Computed values

At the r2SCAN level, monoclinic Li3AlTe3 in Pm, no. 6 shows a ΔHf of -0.96 eV/atom.
At the HSE06+D3 level, rhombohedral CaTeO3 in R-3, no. 148 shows a theoretical lowest direct bandgap of 5.19 eV, a volumetric mass density of 4.34 g cm⁻³ and a decomposition energy ΔEd (compound minus competing phases) of 86 meV/atom.
According to r2SCAN, tetragonal Pt8In2Po in P4/mmm, no. 123 has a volumetric mass density of 17.09 g cm⁻³, a decomposition energy ΔEd (compound minus competing phases) of 59 meV/atom, an E_coh of 5.07 eV/atom and an electronic density of states at the Fermi level N(EF) of 0.50 per eV per atom.
At the r2SCAN+rVV10 level, tetragonal RbPtGe2Sb in I4mm, no. 107 shows an atomic volume of 23.3 Å³/atom.
According to r2SCAN, tetragonal CaYS2 in P4/nmm, no. 129 has a ΔHf of -2.36 eV/atom.
According to r2SCAN, cubic MnAl12 in Im-3, no. 204 has a volumetric mass density of 3.03 g cm⁻³, a decomposition energy ΔEd (compound minus competing phases) of 3 meV/atom, an E_coh of 3.63 eV/atom and an electronic density of states at the Fermi level N(EF) of 0.29 per eV per atom.
At the r2SCAN level, alpha-CdSO4 in Pmn21, no. 31 shows an ε_elec from r2SCAN of 2.99.
At the G0W0 from r2SCAN level, triclinic ordered W0.5Mo0.5O3 in P-1, no. 2 shows a quasi-particle gap from single-shot GW of 3.33 eV.